amorphous InGaZnO4 of low density (5.24 g/cm³), In atom (neighbours O at 2.02, 2.11, 2.13, 2.15 and 2.18 Å; nearest metal In at 3.10 Å; 4.56 Å from the defect) at interstitial H (charge 0; as H on metal; nearest metals Zn at 1.7 Å, Zn at 2.3 Å, Zn at 2.9 Å, Ga at 3.1 Å and In at 3.4 Å) by LAK on r²SCAN geometries (remark: a learned potential made the glass; this form is never the stable one in HSE06) => atomic s spin population ρs in the PAW sphere 0.000 electrons, p-electron spin moment of the atom within its PAW sphere 0.003 electrons, net spin of d character in the atom's projector augmented-wave sphere 0.002 electrons